Computed values

LDA on PBEsol geometries gives random substitution of ruthenium by germanium in Ru (ruthenium) (No. 194) (c = 12.0/100 per lattice site) a density of states at the Fermi level of 0.85 states/(eV atom).